Calculations on CsErSe2 (R-3m, rhombohedral) with r²SCAN+rVV10 yield a density of 6.07 g/cm³ and an energy above competing phases of -93 meV/atom.

With r²SCAN+rVV10, we obtain for Ba2Pd (Pnma) a density of 5.78 g/cm³, an energy above competing phases of 54 meV/atom, a cohesive energy of 3.33 eV/atom and a states at Fermi level of 0.80 per eV per atom.

Calculations on GeSeS (P21/c, monoclinic) with DFT-r2SCAN yield a density of 3.70 g/cm³, an energy above competing phases of 8 meV/atom and a cohesive energy of 3.47 eV/atom. In the lab, GeSeS (β) shows a density of 3.6 g/cm³ (phase obtained by shock compression).

With r²SCAN+U, we obtain for Lu2MnTiO6 (P21/c, monoclinic) a density of 7.99 g/cm³ and an energy above competing phases of 16 meV/atom.

With r²SCAN+rVV10, we obtain for Y2Ir2Sn (C2/c, monoclinic) a density of 10.61 g/cm³, an energy above competing phases of -12 meV/atom, a cohesive energy of 6.37 eV/atom and a states at Fermi level of 0.69 per eV per atom.

Calculations on Cu5Sn2Te7 (C2) with r²SCAN+rVV10 yield a density of 6.23 g/cm³, an energy above competing phases of -21 meV/atom, a cohesive energy of 3.38 eV/atom and a states at Fermi level of 0.28 per eV per atom.

With DFT-r2SCAN, we obtain for Nb5Sn (Cmmm, orthorhombic) a density of 8.72 g/cm³, an energy above competing phases of 28 meV/atom, a cohesive energy of 6.03 eV/atom and a states at Fermi level of 0.82 per eV per atom.

With DFT-r2SCAN, we obtain for Ca3PdZn2 (Pnma) a density of 3.80 g/cm³, an energy above competing phases of 16 meV/atom, a cohesive energy of 2.63 eV/atom and a states at Fermi level of 0.64 per eV per atom.

With DFT-r2SCAN, we obtain for LiIr (P-6m2, hexagonal) a density of 12.44 g/cm³, an energy above competing phases of 25 meV/atom and a states at Fermi level of 0.543 per eV per atom.

With r²SCAN+U, we obtain for BaMo4(PO4)6 (P1, triclinic) a density of 3.77 g/cm³ and an energy above competing phases of 4 meV/atom.

Calculations on tetragonal DyNbO4 with r²SCAN+rVV10 yield a density of 7.26 g/cm³ and an energy above competing phases of -120 meV/atom.

With DFT-r2SCAN, we obtain for Cs12Rb3Au4 (Im-3m, cubic) a density of 2.78 g/cm³, an energy above competing phases of 44 meV/atom, a cohesive energy of 1.39 eV/atom and a states at Fermi level of 1.34 per eV per atom.